Computed values

rev-vdW-DF2 predicts that the reaction Ir(CO)3* → Ir(CO)2* + CO* on Ir(211) has a Ir-C distance in the transition state (breaking bond) of 2.34 Å, a magnitude of the transition state's imaginary frequency (rigid slab) of 182 cm-1, a net Bader charge on the adsorbate in the transition state of -0.25 e and a zero-point correction to the forward barrier of -0.02 eV.